First-principles data

Formula; Space group; Case; Method; Formation energy E_f [eV]
ordered Sn0.4Si0.6; I-4m2; neutral Sn antisite on the Si site (site 1 of 3), 30-atom simulation cell, Si-rich chemical potentials; r2SCAN meta-GGA; -0.38
ScHf2ZrN4; P2/m; neutral Hf antisite on the Sc site, vs. pure elements, 32 atoms/cell; DFT (PBEsol); 0.68